Sr2PdO3 [Immm], +2% uniaxial strain along [001] by PET-OMat-S+D3(BJ) (machine-learned potential) → energy relative to the unstrained cell 4.061 meV/atom, uniaxial stress, positive in tension 4.169 GPa
Ba$_{3}$C [P6$_{3}$/mcm], +0.5% (0001) biaxial strain by DFT (PBE) → lattice constant a 7.818 Å, lattice constant c 7.369 Å, density 3.611 g/cm³, mean distance to the nearest neighbour 2.817 Å, shortest distance from Ba to its first shell of neighbours 2.817 Å, longest distance from Ba to its first shell of neighbours 2.817 Å
Nb$_{2}$Li$_{16}$N$_{8}$O [R$\bar{3}$] by PW91 → hole mass (harmonic mean over directions) 2.916 m_e
tin dioxide [P2$_{1}$] by DFT (r2SCAN) (remark: doubtful: it includes the strain energy of another functional's geometry) → formation energy -1.41 eV per atom [experiment: SnO2 (rutile, P42/mnm): formation enthalpy = -138.8 kcal/mol]
Cd3ZnTe4 [Cm] by HSE06@PBE → theoretical smallest direct gap 1.445 eV
Ca2ScTaO6 [P4/mmm] by DFT-LDA → lowest optical phonon at the zone centre (negative if imaginary) -143.6 cm⁻¹, mean electronic relative permittivity 4.923
zirconium germanate [I$\bar{4}$m2], at 2 gigapascals by DFT (PBEsol) → mean electron effective mass 0.60 electron masses
CrVLu$_{2}$O$_{6}$ [P4/mmm] by SevenNet-l3i5 (machine-learned potential) → volume 11.4 Å³ per atom